- SrLaPd (C2/m): DFT-r2SCAN mean Bader charge (Sr) 1.06 e, mean Bader charge (La) 0.79 e, mean Bader charge (Pd) -1.79 e
- YMg2AgAu4 (R-3m): DFT-r2SCAN field gradient Vzz (Ag) -0.58 ×10²¹ V/m²
- HfZr3O8 (I-42m), N dopant on an O site, 8i site, fractional coordinates 0.25, 0.25, 0.85, growth regime where this defect forms most readily: r²SCAN with HSE06 band edges (remark: further charges may be stable) formation energy with Fermi level in mid gap 1.36 eV
- Ti2O(PO4)2 (P-1), vacancy on the O sublattice, 2i site, fractional coordinates 0.13, 0.78, 0.98, growth regime where this defect forms most readily: r²SCAN with HSE06 band edges formation energy with Fermi level in mid gap 0.19 eV
- K3AuTe (Cmcm): r²SCAN+rVV10 field gradient Vzz (Au) 1.73 ×10²¹ V/m², field gradient's asymmetry (Au) 0.12, quadrupole coupling size (Au) 22.9 MHz, highest NQR line (Au) 11.5 MHz
- Ag2Au4Zn5 (P2/m): DFT-r2SCAN field gradient's asymmetry (Ag) 0.49
- tetragonal BaWO4, Cl dopant on an O site: r²SCAN with HSE06 band edges transition level above valence band (+1/0) 4.09 eV, transition level below conduction band (+1/0) 2.23 eV, transition level above valence band (0/-1) 5.42 eV, transition level below conduction band (0/-1) 0.90 eV
- Ca2MnScO6 (P21/c): DFT-HSE06 sizes of the largest moments within atomic spheres (Mn) 2.68 μB, sizes of the largest moments within atomic spheres (O) 0.53 μB
- Sr12Zn2Co6O25 (C2/m): r²SCAN+U shifted to the HSE06 gap refractive index at 589 nm 1.87
- ScSbSe3 (R3m), Sn dopant on a Sb site: DFT-HSE06 transition level above valence band (0/-1) 0.01 eV, transition level below conduction band (0/-1) 1.23 eV
- BaCu2V2O8 (P-1): DFT-r2SCAN Neel temperature 40 K, slowest magnon speed 1.0 km/s
- CsAuF4 (Immm): DFT-r2SCAN electron Frohlich coupling 15.2
- RhAuZn2 (P4/mmm): DFT-r2SCAN field gradient Vzz (Au) -19.3 ×10²¹ V/m², field gradient's asymmetry (Au) 0.00, quadrupole coupling size (Au) 256 MHz, highest NQR line (Au) 128 MHz
- LaFeSn (P4/nmm): r²SCAN + spin-orbit coupling orbital moments (spins along a, La) -0.010 μB, orbital moments (spins along [0 1 0.30], La) -0.011 μB, orbital moments (spins along [0 1 0.30], Fe) 0.078 μB
- Ba2Fe2O5 (P4/mmm): r²SCAN + spin-orbit coupling orbital moments (spins along c, Fe) 0.020 μB, orbital moments (spins along a, Fe) 0.020 μB
- Pd2AuZn3 (P4/mmm): DFT-r2SCAN field gradient Vzz (Au) 7.76 ×10²¹ V/m², field gradient's asymmetry (Au) 0.00
- ZrMnCo2Ir2Al2 (P-4m2), 193Ir Mössbauer effect: DFT-r2SCAN quadrupole splitting (Ir) -1.04 mm/s, field gradient Vzz (Ir) -6.39 ×10²¹ V/m², field gradient's asymmetry (Ir) 0.59
- MgPu2I6 (C2/m): r²SCAN+rVV10 shifted to the HSE06 gap direct absorption at 589 nm 7.4 per μm
- Rb3K2OsO6 (C2/m): DFT-r2SCAN field gradient Vzz (Os) 19.6 ×10²¹ V/m², field gradient's asymmetry (Os) 0.03
- AgAuTe2 (C2/m), 197Au Mössbauer effect: r²SCAN+rVV10 quadrupole splitting (Au) -2.42 mm/s, field gradient Vzz (Au) -22.8 ×10²¹ V/m², field gradient's asymmetry (Au) 0.11
- CoIr2Ge4 (C2/m), 193Ir Mössbauer spectrum: DFT-r2SCAN quadrupole splitting (Ir) 2.84 mm/s, field gradient Vzz (Ir) 18.1 ×10²¹ V/m², field gradient's asymmetry (Ir) 0.32
- AuV2O6 (C2/c): r²SCAN+U shifted to the HSE06 gap refractive index at 589 nm 1.61
- LaCo2In (Pmma): r²SCAN + spin-orbit coupling magnetic anisotropy constant 0.11 MJ/m³, magnetic anisotropy energy 0.029 meV per magnetic atom
- GaAl3O6 (R-3), p-type carriers: r²SCAN + spin-orbit coupling highest power factor over relaxation time (600 K) 39 ×10¹⁰ W/(m K² s)
- TlFe2AuI8 (C2/m): r²SCAN+U+rVV10 quadrupole coupling size (Au) 176 MHz, highest NQR line (Au) 92.1 MHz
- Ge9Sb40Te51 glass: r²SCAN with HSE06's shift (remark: a learned potential made the glass; this method failed a lab check: Tauc gap, between like materials) calculated Tauc gap 0.584 eV
- tantalum nitride (10-10) [P-62m] on top of tetragonal tin dioxide (100): r²SCAN+rVV10 with HSE06 band edges (remark: this method failed a lab check: a barrier's change between two metals on one substrate) electron barrier -0.59 eV, hole barrier 3.45 eV
- HfTiIr6 (P4/mmm): DFT-r2SCAN field gradient Vzz (Hf) 0.53 ×10²¹ V/m², quadrupole coupling size (Hf) 43.1 MHz, highest NQR line (Hf) 9.24 MHz
- Ba2AlNbO6 (Fm-3m), Al antisite on the Nb site: r²SCAN with HSE06 band edges unpaired electrons (charge +1) 1
- tungsten disilicide (110)/single-layer α-In2Se3 (octahedral indium down) junction: r²SCAN+rVV10 (remark: the sheet didn't stay whole) change of vacuum level on adding the sheet -0.515 eV
- orthorhombic perovskite BaZrS3: r²SCAN + spin-orbit coupling (remark: The undoped crystal's own electrons and holes change the coefficient by 10 μV/K or more up to 10¹⁸ per cm³ at 900 K, and the second set's often at heavier doping and lower temperature too. Those values hang on the gap, and on giving electrons and holes the same relaxation time. r2SCAN usually makes a gap too narrow. HSE06 gives these bands a gap of 1.75 eV) undoped carriers of each sign (600 K) 4.7e+14 per cm³
- Sr3Ta2O8 (C2/c): DFT-r2SCAN electron polaron mass 9.9 m_e